First-principles data

1. reaction HfCp(NH)Cl2* → Hf(HCl)CpNCl* on Hf/N-terminated HfN(100): rev-vdW-DF2 (remark: this method missed its lab check; no saddle, and the path may rise further) energy of the proposed path's top above the adsorbed reactant 3.19 eV
2. reaction Ru(acac)2(CO)2* → Ru(acac)2(CO)* + CO* on Ru(10-15) precovered with 5.9 NH per nm², 1.69 nm² cell, acac: acetylacetonate: r2SCAN+rVV10//rev-vdW-DF2 (remark: the same calculation in rev-vdW-DF2 missed its lab check on clean surfaces' barriers; the layer rearranges into a higher form than its reference, and a lower one may exist; the search may have missed a lower arrangement of the layer; the barrier may be far too high, as the top wasn't joined to the reactant; no saddle, as the path falls straight to the products) energy of the proposed path's top above the adsorbed reactant 0.27 eV, energy of the proposed path's top relative to the gas-phase reactant -2.54 eV
3. reaction Sc(Me-amd)Cp2* → Sc(cyclo[CCHCHCHCH])(Me-amd)(Cp)* + H* on Al/Sc-terminated Al3Sc(111) precovered with 10.3 Sc per nm², 2.03 nm² cell, Me-amd: N,N'-dimethylacetamidinate: rev-vdW-DF2 (remark: this method missed its lab check on clean surfaces' barriers; the program warned about an electronic state; an adsorbate's ring lies on the surface, and has nearly left its metal; an adsorbed state may be short-lived; it may split as it lands; the barrier may be far too high, as the path may not begin at the reactant's lowest pose; the surface itself rearranges; the barrier may be far too high, as the top wasn't joined to the reactant; no saddle, as the path falls straight to the products) energy of the proposed path's top above the adsorbed reactant 0.37 eV
4. surface reaction SiH$_{3}$CH$_{3}$_ad → SiH$_{2}$CH$_{3}$_ad + H_ad on Si-terminated TaSi$_{2}$(10$\bar{1}$2) in the presence of 6.5 coadsorbed I per nm², slab area 1.53 × 10⁻¹⁴ cm² per cell: optB88-vdW//rev-vdW-DF2 (remark: the same calculation in rev-vdW-DF2 missed its lab check on clean surfaces' barriers; the surface itself rearranges; an adsorbed state may be short-lived; the barrier may be far too high, as the path may not begin at the reactant's lowest pose; the layer rearranges into a higher form than its reference, and a lower one may exist; the search may have missed a lower arrangement of the layer; the barrier may be far too high, as the top wasn't joined to the reactant; getting through the layer probably has a higher barrier; no saddle, as the path falls straight to the products) energy of the proposed path's top above the adsorbed reactant 1.51 eV
5. reaction AlH2(Me-amd)* → AlH(Me-amd)* + H* on Al/Cu-terminated θ-CuAl2(101), Me-amd: N,N'-dimethylacetamidinate: r2SCAN+rVV10//rev-vdW-DF2 (remark: the same calculation in rev-vdW-DF2 missed its lab check; no saddle, as the path falls straight to the products) energy of the proposed path's top above the adsorbed reactant 0.17 eV, energy of the proposed path's top relative to the gas-phase reactant -1.71 eV
6. the reaction Ru(acac)3* → Ru(acac)2* + acac* on Al-terminated RuAl(100) precovered with 1.9 CH3CH(CH2)CH3 per nm², 1.61 nm² cell, acac: acetylacetonate: optB88-vdW//rev-vdW-DF2 (remark: the same calculation in rev-vdW-DF2 missed its lab check on clean surfaces' barriers; a lower path may have been missed; no saddle, and the path may rise further) energy of the proposed path's top above the adsorbed reactant 0.87 eV
7. reaction Ti(N(CH3)2)2(Cp)* → Ti(N(CH3)2)(Cp)* + N(CH3)2* on Si/Ti-terminated C54-TiSi2(131) (axes a < b < c): optB88-vdW//rev-vdW-DF2 (remark: the same calculation in rev-vdW-DF2 missed its lab check; no saddle was found on the path) energy of the proposed path's top above the adsorbed reactant 0.13 eV
8. NbF$_{5}$* → NbF$_{4}$* + F* on Si-terminated NbSi$_{2}$(10$\bar{1}$2) with 13.7 F nm⁻² preadsorbed, slab area 1.53 × 10⁻¹⁴ cm² per cell: optB88-vdW//rev-vdW-DF2 (remark: the same calculation in rev-vdW-DF2 missed its lab check on clean surfaces' barriers; the surface itself rearranges; an adsorbed state may be short-lived; it may split as it lands; the layer rearranges into a higher form than its reference, and a lower one may exist; may include a further rebuilding of the surface; no saddle, and the path may rise further) energy of the proposed path's top above the adsorbed reactant 2.69 eV